First-principles data

## CsKNb2O6 (R3m, No. 160)
MACE-MPA-0 (machine-learned potential) results
remark: without LO-TO splitting
highest zone-center phonon frequency: 823 cm⁻¹